First-principles data

LaLuO3 [Pnma], (100) surface
functional: the study of adsorption in HSE06+D4 (starting from r²SCAN's structures)
E_ads of OH (HSE06+D4): 0.79 eV

triclinic W8Cu3Bi4KO32 [P-1]
functional: HSE06 hybrid DFT
theoretical band gap with SOC: 1.83 eV
mass per unit volume: 7.68 g/cm3
energy relative to competing phases: 42 meV atom⁻¹